Calculated properties

Mn3Pd7 (space group C2/m, #12), (1 0 0)-oriented surface, 20.3 Å film; GGA-PBEsol (remark: not the ground state); E_surf 1.88 J/m2
Ca2Ge3O8 (space group C2/m, #12), (1 1 0)-oriented surface, 5.1 Å film; HISS (remark: doubtful: it includes the strain energy of another functional's geometry); E_surf 0.85 J/m2
Pt4GaSn (space group P4/mmm, #123), (1 0 1)-oriented surface, 3.4 Å film; GGA-PBEsol; E_surf 1.40 J/m2
RbCaCl3 (space group R3c, #161), (11-20)-oriented surface, 3.8 Å film; BEEF-vdW (remark: doubtful: it includes the strain energy of another functional's geometry); E_surf 0.32 J/m2
Sr2CdO3 (space group Immm), (001) surface, 10.4 Å film; MACE-MPA-0 (machine-learned potential); E_surf 1.10 J/m2
LaPdSb2 (space group P4/nmm, #129), (1 0 0)-oriented surface, 8.9 Å film; HSEsol (remark: doubtful: it includes the strain energy of another functional's geometry); E_surf 0.97 J/m2
Ca2PtAu (space group P4/mmm, #123), (1 1 0)-oriented surface, 7.4 Å film; r2SCAN+SOC; E_surf 0.79 J/m2
CsO3Br (space group R3m), (11-20) surface, 9.7 Å film; r²SCAN; E_surf 0.21 J/m2